First-principles data

| Compound | Symmetry | Case | Functional | Remark | Result |
|---|---|---|---|---|---|
| TiTaMoRu$_3$ | No. 156 | - | r2SCAN+SOC | - | density of states within about 0.2 eV of the Fermi level 1.175 states/eV per atom |
| NbWSiC$_3$ | No. 156 | +1.6% biaxial strain in the (10-10) plane, other dimensions held | r2SCAN-L | - | density of states within about 0.2 eV of the Fermi level 0.446 states/eV per atom; energy relative to the unstrained cell 9.734 meV/atom; mean in-plane stress, positive in tension 7.952 GPa |
| Hf$_2$SnSb$_3$ | No. 115 | - | HSE06 hybrid DFT | - | density of states within about 0.2 eV of the Fermi level 0.248 states/eV per atom |
| SrIr$_2$As$_2$ | No. 139 | - | DFT (PBEsol) | - | density of states within about 0.2 eV of the Fermi level 0.416 states/eV per atom; shear modulus (Hill average) 25.96 GPa; Young's modulus (Hill average) 71.74 GPa; elastic constant C11 206.3 GPa; elastic constant C12 97.32 GPa; elastic constant C13 63.61 GPa |
| CaLaRu2Sn2 | P4mm | - | mBEEF | - | density of states within about 0.2 eV of the Fermi level 0.562 states/eV per atom |
| Ge$_2$Sn$_5$C | No. 25 | - | SOGGA | - | density of states within about 0.2 eV of the Fermi level 0.228 states/eV per atom |
| Hf2Mo | P4/mmm | - | SCAN | - | density of states within about 0.2 eV of the Fermi level 1.348 states/eV per atom |
| AgTi$_4$ | No. 139 | +1.5% shear strain between [100] and [001] | r2SCAN meta-GGA | - | density of states within about 0.2 eV of the Fermi level 1.214 states/eV per atom; energy relative to the unstrained cell 0.813 meV/atom; shear stress 1.041 GPa |
| TaRu$_5$ | No. 123 | on the lattice of TaCu5 | DFT (PBEsol) | - | density of states within about 0.2 eV of the Fermi level 0.995 states/eV per atom; Drude plasma energy (mean over directions) 7.678 eV; Drude plasma energy (in the basal plane) 8.377 eV; Drude plasma energy (along c) 6.042 eV; resistivity times mean free path, ρλ (mean over directions) 4.883 10⁻¹⁶ Ω m²; resistivity times mean free path, ρλ (in the basal plane) 4.012 10⁻¹⁶ Ω m² |
| NiAgCu$_2$ | No. 10 | - | revTPSS | - | density of states within about 0.2 eV of the Fermi level 0.540 states/eV per atom; mean Fermi velocity 4.779 10⁵ m/s |
| Sc4Bi2AsTe | Cmmm | - | HSE06 hybrid DFT | - | density of states within about 0.2 eV of the Fermi level 0.320 states/eV per atom |
| NiCuN | No. 129 | at 12 GPa | r2SCAN meta-GGA | - | density of states within about 0.2 eV of the Fermi level 0.441 states/eV per atom |
| In$_4$NP$_2$Sb | No. 115 | - | r2SCAN meta-GGA | - | density of states within about 0.2 eV of the Fermi level 0.089 states/eV per atom |
| ScAgZnAl | F-43m | +3% biaxial strain in the (001) plane, other dimensions held | r2SCAN+rVV10 | doubtful: the average over energy may be far from the value at the Fermi level itself, and can even change the other way | density of states within about 0.2 eV of the Fermi level 0.301 states/eV per atom |
| Mg2ZrN2 | P-3m1 | - | WC | - | density of states within about 0.2 eV of the Fermi level 0.247 states/eV per atom |
| AuAg | I41/amd | - | DFT-LDA | - | density of states within about 0.2 eV of the Fermi level 0.266 states/eV per atom; mean Fermi velocity 12.27 10⁵ m/s |
| MnCo$_5$Ni$_2$ | No. 139 | on the lattice of MnCo5Pt2 | MS-B86bl | - | density of states within about 0.2 eV of the Fermi level 0.599 states/eV per atom; spin polarisation near the Fermi level -45.68 %; largest spin moment on one atom 3.647 μB |
| TaMoCN | No. 160 | on the lattice of TaNbCN | DFT (PBEsol) | - | density of states within about 0.2 eV of the Fermi level 0.371 states/eV per atom; mean Fermi velocity 5.504 10⁵ m/s; Drude plasma energy (mean over directions) 5.542 eV; Drude plasma energy (in the basal plane) 6.528 eV; Drude plasma energy (along c) 2.626 eV; resistivity times mean free path, ρλ (mean over directions) 9.774 10⁻¹⁶ Ω m² |
| PdNi$_2$Al | No. 123 | at 5 GPa | revTPSS | - | density of states within about 0.2 eV of the Fermi level 0.722 states/eV per atom; mean Fermi velocity 2.947 10⁵ m/s; spin polarisation near the Fermi level -53.91 %; largest spin moment on one atom 0.348 μB |
| ZrNb2Pt | P42/mmc | - | rSCAN | - | density of states within about 0.2 eV of the Fermi level 0.665 states/eV per atom |
| PdGa$_5$ | No. 189 | - | r2SCAN meta-GGA | doubtful | density of states within about 0.2 eV of the Fermi level 0.337 states/eV per atom |
| AgSb$_2$ | No. 164 | on the lattice of CdSb2 | OFR2 | - | density of states within about 0.2 eV of the Fermi level 0.448 states/eV per atom; mean Fermi velocity 8.113 10⁵ m/s |
| InB3As2Sb2 | R3m | - | r2SCAN meta-GGA | - | density of states within about 0.2 eV of the Fermi level 0.064 states/eV per atom |
| Ni$_5$SiAs | No. 123 | +1% uniaxial strain along [001] | SCAN+rVV10 | - | density of states within about 0.2 eV of the Fermi level 0.498 states/eV per atom |
| Ga$_3$N$_2$As | No. 156 | - | OFR2 | - | density of states within about 0.2 eV of the Fermi level 0.112 states/eV per atom |
| NbMo$_2$Cu | No. 40 | - | HSE06 hybrid DFT | - | density of states within about 0.2 eV of the Fermi level 0.911 states/eV per atom |
| LaPtGe3 | I4mm | +1.5% uniaxial strain along [001] | r2SCAN meta-GGA | - | density of states within about 0.2 eV of the Fermi level 0.250 states/eV per atom; energy relative to the unstrained cell 1.748 meV/atom; uniaxial stress, positive in tension 1.687 GPa |
| La$_2$Rh$_4$NiPdB$_2$ | No. 139 | +1.5% uniaxial strain along [001] | DFT (PBEsol) | - | density of states within about 0.2 eV of the Fermi level 0.178 states/eV per atom; energy relative to the unstrained cell 2.363 meV/atom; uniaxial stress, positive in tension 3.309 GPa |
| Ba$_2$GaAl | No. 160 | +1.5% biaxial strain in the (0001) plane | DFT-LDA | - | density of states within about 0.2 eV of the Fermi level 0.735 states/eV per atom; energy relative to the unstrained cell 3.655 meV/atom; mean in-plane stress, positive in tension 0.995 GPa |
| La$_3$Hg$_2$ | No. 139 | - | r2SCAN meta-GGA | - | density of states within about 0.2 eV of the Fermi level 1.293 states/eV per atom |
| V4MoAl | P4/mmm | at 6 GPa | LAK | - | density of states within about 0.2 eV of the Fermi level 0.747 states/eV per atom |
| TiVMoRu | No. 216 | on the lattice of TiVMoCo | HSE06 hybrid DFT | - | density of states within about 0.2 eV of the Fermi level 0.638 states/eV per atom; mean Fermi velocity 4.968 10⁵ m/s |